Formula  Symmetry  Functional  Result
MgSr2Zn2  C2/c  r2SCAN meta-GGA  ħω_p (intraband, unscreened) 3.10 eV; smallest principal Drude plasma energy ħω_p 2.68 eV; lowest volume plasmon energy Ep 10.03 eV; plasmonic FOM (−Re ε/Im ε) at 633 nm 1.6; solar absorptivity of the opaque material 26 %; light transmittance τv of a 10 nm layer 48 %
GePSr  P4/nmm  r²SCAN+rVV10  ħω_p (intraband, unscreened) 4.07 eV; smallest principal Drude plasma energy ħω_p 2.58 eV; lowest volume plasmon energy Ep 1.44 eV; above-plasmon transparency window width 0.08 eV; solar absorptivity of the opaque material 56 %; light transmittance τv of a 10 nm layer 36 %
Zr6Ru5Zn  Immm  r2SCAN meta-GGA  ħω_p (intraband, unscreened) 3.25 eV; smallest principal Drude plasma energy ħω_p 3.00 eV; lowest volume plasmon energy Ep 12.86 eV; solar absorptivity of the opaque material 44 %; light transmittance τv of a 10 nm layer 22 %; hyperbolic spectral bandwidth Δ(ħω) 0.00 eV
Al9Ca3Zn2  Immm  r2SCAN meta-GGA  ħω_p (intraband, unscreened) 4.32 eV; smallest principal Drude plasma energy ħω_p 3.96 eV; lowest volume plasmon energy Ep 13.50 eV; plasmonic FOM (−Re ε/Im ε) at 633 nm 0.09; solar absorptivity of the opaque material 34 %; light transmittance τv of a 10 nm layer 14 %
AgAl2Zr  P4/mmm  r2SCAN meta-GGA  ħω_p (intraband, unscreened) 4.85 eV; smallest principal Drude plasma energy ħω_p 4.45 eV; lowest volume plasmon energy Ep 15.20 eV; solar absorptivity of the opaque material 47 %; light transmittance τv of a 10 nm layer 29 %; hyperbolic spectral bandwidth Δ(ħω) 0.00 eV
IrNiRu  Ama2  r2SCAN meta-GGA  ħω_p (intraband, unscreened) 4.72 eV; smallest principal Drude plasma energy ħω_p 3.94 eV; plasmonic FOM (−Re ε/Im ε) at 633 nm 0.40; solar absorptivity of the opaque material 27 %; light transmittance τv of a 10 nm layer 10 %; hyperbolic spectral bandwidth Δ(ħω) 0.00 eV
Ni5PdZn6  Cmmm  r2SCAN meta-GGA  ħω_p (intraband, unscreened) 6.36 eV; smallest principal Drude plasma energy ħω_p 5.43 eV; lowest volume plasmon energy Ep 12.35 eV; plasmonic FOM (−Re ε/Im ε) at 633 nm 0.49; solar absorptivity of the opaque material 37 %; light transmittance τv of a 10 nm layer 33 %
MoSiZr  Pmmn  r2SCAN meta-GGA  ħω_p (intraband, unscreened) 3.89 eV; smallest principal Drude plasma energy ħω_p 2.64 eV; lowest volume plasmon energy Ep 19.00 eV; solar absorptivity of the opaque material 42 %; light transmittance τv of a 10 nm layer 18 %; hyperbolic spectral bandwidth Δ(ħω) 0.00 eV